DFT results

Calculations on a (010)-oriented surface of ordered PtGe$_{0.5}$Si$_{0.5}$ in Pmc2$_1$ (18.0 Å film) with MACE-MPA-0 (machine-learned potential) yield a surface energy of 1.54 J/m2.
Calculations on a (100)-oriented surface of PtPdSi$_2$ in Pmn2$_1$ (7.1 Å film) with WC (remark: doubtful: it includes the strain energy of another functional's geometry) yield a surface energy of 1.65 J/m2.